Computed values

| crystal | symmetry | system | theory | remark | result |
|---|---|---|---|---|---|
| Rb$_{2}$WCl$_{6}$ | Fm$\bar{3}$m | - | PBE | - | density of states within about 0.2 eV of the Fermi energy 1.325 states/eV per atom |
| KLaZrRuO$_{6}$ | F$\bar{4}$3m | - | r2SCAN | - | density of states within about 0.2 eV of the Fermi energy 0.227 states/eV per atom; spin polarization near the Fermi level -100 %; maximum local spin moment 1.452 μB |
| IrMoS$_{4}$ | - | nanosheet | LDA | - | density of states within about 0.2 eV of the Fermi energy 0.691 states/eV per atom; maximum local spin moment 0.001 μB |
| FePtNi$_{2}$ | Pmma | -1.5% biaxial strain parallel to (100) | LAK | - | density of states within about 0.2 eV of the Fermi energy 0.467 states/eV per atom; spin polarization near the Fermi level -51.61 %; maximum local spin moment 3.345 μB |
| Cu3PbO4 | Cm | on the lattice of Sn3PbO4 | rev-vdW-DF2 | - | density of states within about 0.2 eV of the Fermi energy 0.769 states/eV per atom; spin polarization near the Fermi level -7.54 %; maximum local spin moment 0.215 μB |
| MnFeCoNi | Pmm2 | - | PBEsol | - | density of states within about 0.2 eV of the Fermi energy 1.215 states/eV per atom; mean carrier speed at the Fermi energy 2.255 10⁵ m/s; spin polarization near the Fermi level 30.99 %; maximum local spin moment 2.126 μB |
| HfZrNi$_{2}$Si$_{4}$ | Pm | - | PBE | - | density of states within about 0.2 eV of the Fermi energy 0.279 states/eV per atom |
| Zr$_{2}$CrB$_{2}$ | P4/mbm | +3% biaxial strain in (001), no Poisson relaxation | PBEsol | not the ground state | density of states within about 0.2 eV of the Fermi energy 0.743 states/eV per atom; spin polarization near the Fermi level -48.97 %; maximum local spin moment 1.187 μB |
| TiSSe | R3m | on the lattice of MoSSe | PBE+D3(BJ) | - | density of states within about 0.2 eV of the Fermi energy 0.391 states/eV per atom; mean carrier speed at the Fermi energy 2.084 10⁵ m/s |
| Co2PdGe | Fm-3m | on the lattice of Co2NiGe | PBEsol | - | density of states within about 0.2 eV of the Fermi energy 1.192 states/eV per atom; mean carrier speed at the Fermi energy 2.521 10⁵ m/s; spin polarization near the Fermi level -56.62 %; maximum local spin moment 0.923 μB |
| TaNbWC$_{3}$ | P3m1 | -1% biaxial strain parallel to (0001) | r2SCAN | - | density of states within about 0.2 eV of the Fermi energy 0.388 states/eV per atom; E(ε) − E(0) 3.958 meV per atom; mean biaxial stress (tension positive) -6.099 GPa |
| PtNiGeSi | Pmn2$_{1}$ | - | revTPSS | - | density of states within about 0.2 eV of the Fermi energy 0.258 states/eV per atom |
| CaFeO$_{2}$ | P4/mmm | - | r2SCAN | - | density of states within about 0.2 eV of the Fermi energy 0.324 states/eV per atom; mean carrier speed at the Fermi energy 3.936 10⁵ m/s; spin polarization near the Fermi level -66.43 %; maximum local spin moment 3.216 μB |
| BaSrZr2Te6 | P-6m2 | - | optB88-vdW | - | density of states within about 0.2 eV of the Fermi energy 0.411 states/eV per atom |
| SnWS$_{2}$Se$_{2}$ | P2/m | at 1 GPa | LDA | - | density of states within about 0.2 eV of the Fermi energy 0.418 states/eV per atom |
| InNaO | P4/mmm | - | r²SCAN+rVV10 | - | density of states within about 0.2 eV of the Fermi energy 0.193 states/eV per atom |